Calculated properties

formula & case & method & remark & result \\
\hline
F-terminated α-cristobalite SiO$_{2}$(101) (4.9 F nm⁻²) & etch step (*O)SiF3 + FNO(g) → *ONO + SiF4(g) (FNO breaking the last Si-O back bond; once the site has reacted with 2 HF), 1.63 nm² cell & r²SCAN+rVV10 & - & ZPE correction to the activation energy from the adsorbed state 0.01 eV; zero-point energy difference, transition state minus isolated reactants 0.04 eV; zero-point energy term in the adsorption energy of the pre-reaction complex 0.03 eV; ZPE correction to the reaction energy (separated reactants → separated products) 0.00 eV \\
otherwise clean GaAs(111)A-2×2 & reaction C2H5* → H* + C2H4(g) (β-hydride elimination; the group's β H atom goes to a surface Ga atom that is two bonds from its site) at two bonded surface atoms (Ga-C2H5 and bare As), 1.66 nm² cell & r²SCAN+rVV10 & - & E$_{ZPE}$(TS) − E$_{ZPE}$(initial state) -0.17 eV; ΔE$_{ZPE}$ of the reaction, with the products at infinite separation -0.19 eV \\
adsorbate-free AlAs(110) & reaction Be (adatom) + Al (top layer) → Be (top layer) + Al (adatom) (an adatom's exchange into the top layer), 1.36 nm² cell & r²SCAN+rVV10 & - & E$_{ZPE}$(TS) − E$_{ZPE}$(initial state) -0.01 eV; change in the calculated reaction energy on including ZPE -0.01 eV \\
NH$_{2}$/NH-terminated β-Si$_{3}$N$_{4}$(0001) (6.0 NH$_{2}$ nm⁻², 6.0 NH nm⁻²) & reaction N-H* + N-Hf(NMe2)3* → (N)2Hf(NMe2)2* + HNMe2 (later ligand exchange; following N-H* + Hf(NMe2)4 → N-Hf(NMe2)3* + HNMe2; the grafted Hf is bonded to one NH and one NH2 of the surface), 1.50 nm² cell & r²SCAN+rVV10 & - & E$_{ZPE}$(TS) − E$_{ZPE}$(initial state) -0.12 eV; ΔE$_{ZPE}$ of the reaction, with the products at infinite separation -0.04 eV \\
clean Si(001)-2×1 with rebonded SB steps & reaction Si2H6(g) → Si2H5* + H* (dissociative adsorption) at two neighbouring rebonded atoms at a step's foot (bare Si and bare Si), 4.73 nm² cell & r²SCAN+rVV10 & other bonds change too; the steps were kept buckled, though a level form with spins is lower in some methods & zero-point energy correction to the activation energy from the adsorbed state -0.04 eV; ZPE shift of the initial-state adsorption energy (before reaction) 0.02 eV \\
H/Ge(110) surface, H-covered everywhere but the reaction site & reaction PH2C(CH3)3(g) → PHC(CH3)3* + H* (dissociative adsorption) at two bonded surface atoms (bare Ge and bare Ge), 1.36 nm² cell & r²SCAN+rVV10 & - & zero-point energy correction to the activation energy from the adsorbed state -0.12 eV; zero-point vibrational contribution to the energy of the activated complex, relative to the separated reactants -0.08 eV; ZPE shift of the initial-state adsorption energy (before reaction) 0.04 eV; difference in zero-point energy between the product and the separated reactants (product minus reactants) -0.01 eV \\
Mo(110) with 3.6 F/nm² on the terrace & etch step *MoF4 + *F → MoF5(g) (the Mo is an adatom, and takes F from the terrace), 1.12 nm² cell & r²SCAN+rVV10 & - & ZPE(TS) − ZPE(IS) 0.00 eV \\
clean ($\bar{1}$11)-oriented slab of monoclinic ZrO$_{2}$ & etch step CH3Cl(g) → CH3 (on 1 O) + Cl (on 1 Zr) (CH3Cl breaking its C-Cl bond), 1.33 nm² cell & r²SCAN+rVV10 & - & zero-point correction to the activation barrier from the adsorbed state -0.03 eV; zero-point contribution to the energy of the transition state above the separated reactants 0.02 eV; zero-point energy change upon adsorption prior to reaction 0.05 eV; reaction ZPE change, ΔZPE_rxn (product minus separated reactants) 0.05 eV \\
clean, fully strained Si$_{0.5}$Ge$_{0.5}$(001)-2×1, lattice-matched in plane to Si (strain −2.0%) & reaction BH3(g) → BH2* + H* (dissociative adsorption; BH2 goes to the Si atom and H to the Ge atom) at the two atoms of one dimer (bare Si and bare Ge), 2.36 nm² cell & r²SCAN+rVV10 & one random arrangement of the alloy & zero-point energy correction to the activation energy from the adsorbed state -0.04 eV; zero-point vibrational contribution to the energy of the activated complex, relative to the separated reactants 0.04 eV; ZPE shift of the initial-state adsorption energy (before reaction) 0.08 eV; difference in zero-point energy between the product and the separated reactants (product minus reactants) 0.06 eV \\
clean ($\bar{1}$11) facet of monoclinic HfO$_{2}$ & reaction SiMe2(NMe2)2 → SiMe2(NMe2)* + NMe2* (dissociative adsorption), 1.31 nm² cell & r²SCAN+rVV10 & the saddle may be that of another motion & zero-point energy correction to the activation energy from the adsorbed state -0.02 eV; zero-point vibrational contribution to the energy of the activated complex, relative to the separated reactants -0.02 eV \\
hydroxylated α-Al2O3(0001), with 15.3 bridging OH per nm² & reaction O-H* + SiMe3(NEt2) → O-SiMe3* + HNEt2 (first ligand exchange), 1.37 nm² cell & r²SCAN+rVV10 & - & zero-point energy correction to the activation energy from the adsorbed state -0.01 eV; zero-point vibrational contribution to the energy of the activated complex, relative to the separated reactants -0.02 eV; ZPE shift of the initial-state adsorption energy (before reaction) -0.01 eV; ZPE correction to the reaction energy, separated reactants → separated products 0.01 eV \\
GaN(0001), with three Cl for every four top Ga atoms & etch step *GaCl2 + *N + HF(g) + H2O(g) → *GaCl2-F + *N-H + H2O(g) (HF splitting its H-F bond over GaCl2 and N, with H2O as the proton's relay), 1.05 nm² cell & r²SCAN+rVV10 & other bonds change too; the polar slab has an unscreened field; the saddle covers only a later part of the step & zero-point correction to the activation barrier from the adsorbed state -0.11 eV; zero-point contribution to the energy of the transition state above the separated reactants 0.06 eV \\